First-principles data

Compound & Symmetry & Case & Theory & Result \\
\hline
hexagonal Sc$_4$InSnC$_2$ & P$\bar{6}$m2 & lanthanum substitutional on scandium (La$_{Sc}$) (site 1 of 2), 1 in 16 & r²SCAN+D3(BJ)-ATM+SOC & density of states within about 0.4 eV of the Fermi level 0.388 states/eV per atom \\
triclinic HfTa$_2$Pt$_2$S$_{10}$ & P$\bar{1}$ & neutral hafnium self-interstitial (Hf$_{i}$), 30-atom cell & HSE06+D3(BJ) & density of states within about 0.4 eV of the Fermi level 0.167 states/eV per atom \\
tetragonal Sc$_2$MoGa$_5$ & I4mm & - & r²SCAN+SOC & density of states within about 0.4 eV of the Fermi level 0.399 states/eV per atom \\
SrRh2Ga2 & Cmme & Si substituting for Ga (4-fold site), 1 in 12 & v2-sregTM & density of states within about 0.4 eV of the Fermi level 0.419 states/eV per atom \\
A15 Ti$_3$Pt & - & niobium substitutional on titanium (Nb$_{Ti}$), 1 in 24 & r²SCAN+SOC & density of states within about 0.4 eV of the Fermi level 1.107 states/eV per atom \\
MnAgIn2Se4 & I-42m & neutral Ag-on-In antisite, 32-atom cell & PBEsol & density of states within about 0.4 eV of the Fermi level 0.247 states/eV per atom; spin polarisation near the Fermi level -53.48 %; net spin moment of the cell 18.63 μB; largest spin moment on one atom 4.069 μB \\
G-phase MnAl$_{12}$ & - & ruthenium substitutional on manganese (Ru$_{Mn}$), 1 in 4 & HSE06 & density of states within about 0.4 eV of the Fermi level 0.225 states/eV per atom \\
orthorhombic Hf$_4$Ti$_2$SiGe$_3$ & Amm2 & - & SCAN+rVV10 & density of states within about 0.4 eV of the Fermi level 0.739 states/eV per atom; energy of mixing from Hf2TiSi2 and Hf2TiGe2 in the P4/mbm structure 1.197 meV/atom \\